When a neutral OV defect in 3C-SiC strained by (+0.3%, +0.3%, 0%) is calculated with ΔSCF r²SCAN with Berry-phase dipoles, the Δμ<sub>z</sub> is -0.659 D.